Calculated properties

1. rhombohedral NaAlSbH [R-3m]: HSE06 calculated energy gap 2.15 eV
2. CeY2NpO8 [Pmmm]: r²SCAN ΔEf -3.58 eV/atom
3. rhombohedral La8Ge3PTe4 [R-3m]: r2SCAN+rVV10 interband ε2 at 3 eV 9.3, interband ε2 at 5 eV 8.9
4. trigonal AcPdSbH [P3m1]: r²SCAN avg. Bader charge (Ac) 1.83 e, avg. Bader charge (Pd) -0.66 e, avg. Bader charge (Sb) -0.78 e, avg. Bader charge (H) -0.39 e
5. AgMg2InSe4 [Cm]: r2SCAN+rVV10 rate of change of the band gap with pressure 50.3 meV/GPa, calculated band gap volume deformation potential -2.36 eV, calculated direct band gap deformation potential ∂Eg,dir/∂ln V -2.37 eV, bulk modulus under hydrostatic loading 46.9 GPa
6. tetragonal SrMnPdAs2 [I-4m2]: r²SCAN As 4p PDOS per atom integrated over occupied states 4.1, occupied As 4p band centre relative to EF -3.41 eV
7. Sb2TeS2 [R-3m]: r2SCAN+rVV10 average Bader volume per Sb atom 22.3 Å³, average Bader volume per Te atom 32.5 Å³, average Bader volume per S atom 28.9 Å³
8. rhombohedral Cs6SrI8 [R-3]: r2SCAN+rVV10 avg. Bader charge (Cs) 0.82 e, avg. Bader charge (Sr) 1.54 e, avg. Bader charge (I) -0.80 e
9. orthorhombic LaCuNb2O7Cl [Pbam]: r²SCAN electron effective mass mn* (density of states) 2.6 m_e, effective density of states in the conduction band at 300 K 1e+20 cm^-3, energy separation to the next conduction band of the same spin 0.14 eV, effective mass of a hole (m*h) 6.7 m_e, effective hole mass for density of states calculations 5.7 m_e, VB effective density of states at 300 K 3.4e+20 cm^-3
10. orthorhombic Ca2RuB10 [Pbam]: r²SCAN Ru 4d PDOS per atom integrated over occupied states 7.1, occupied Ru 4d band centre relative to EF -2.14 eV, B 2p PDOS per atom integrated over occupied states 2.6, occupied B 2p band centre relative to EF -4.08 eV
11. tetragonal Ni2RhZn [I4/mmm]: r²SCAN zz component of the Zn electric-field-gradient tensor in its principal axis system 2.91 ×10²¹ V/m², EFG asymmetry parameter η at the Zn site 0.00, absolute value of the nuclear quadrupole coupling constant of zinc 8.59 MHz, highest nuclear quadrupole resonance frequency of zinc 2.58 MHz
12. tetragonal Ca4NTe2 [I4/mmm]: r2SCAN+rVV10 Drude plasma frequency 2.61 eV, Fermi-surface rms average of vF 3.85 ×10⁵ m/s, electrical resistivity times electron MFP 30.6 ×10⁻¹⁶ Ω m², ωp,min 1.37 eV, largest principal plasma frequency 3.05 eV, electrical resistivity times electron mean free path (ρ·λ) for transport along the best axis 23.0 ×10⁻¹⁶ Ω m²
13. monoclinic ZrPd8Zn2 [C2/m]: r²SCAN unscreened free-carrier plasma energy ħω_p 3.27 eV, unscreened plasma energy (minimum over polarisation directions) 2.84 eV, plasmonic FOM (−Re ε/Im ε) at 633 nm 0.13, solar absorptance of an opaque sample 38 %, T_lum (film thickness 10 nm) 20 %, width of the hyperbolic frequency range 0.00 eV
14. monoclinic NaVF6 [C2/m]: r²SCAN avg. Bader charge (Na) 0.92 e, avg. Bader charge (V) 2.65 e, avg. Bader charge (F) -0.60 e
15. Th6Mn23-type Hf6Co23: r²SCAN zz component of the Hf electric-field-gradient tensor in its principal axis system 14.2 ×10²¹ V/m², EFG asymmetry parameter η at the Hf site 0.00, absolute value of the nuclear quadrupole coupling constant of hafnium 1155 MHz, highest nuclear quadrupole resonance frequency of hafnium 247 MHz
16. tetragonal TaNb6Pd [I4/mmm]: r²SCAN 450 nm reflectance 62 %, 550 nm reflectance 68 %, 633 nm reflectance 69 %, 650 nm reflectance 70 %